DFT results

r2SCAN+rVV10 predicts that a surface Zr atom (bonded to 6 O, and to F of the adsorbate; 1.5 Å below the adsorbate-free surface's top heavy atom; one of 2 alike) beside intact adsorbed WF6 on (-111)-oriented monoclinic ZrO2 after surface hydroxylation (4.5 × 10¹⁴ OH/cm² in bridging sites) (coverage 0.75 × 10¹⁴ cm⁻²) (remark: a bond of the surface opens) has a smallest bonded Zr–O distance of 2.06 Å, a largest bond length d(Zr–O) of 2.34 Å and a Zr(surface)-F(adsorbate) bond distance of 2.18 Å.